Calculated properties

According to HSE06 hybrid DFT, the (110) surface of YbBr2 in Pbcn (10.1 Å film) (remark: doubtful) has a calculated lowest direct bandgap of 3.090 eV.

According to PET-OMat-S (machine-learned potential), a neutral calcium vacancy defect in CaBa$_5$ in Amm2, orthorhombic (36-atom cell, Ca-rich) has an E$_f$ of 0.64 eV.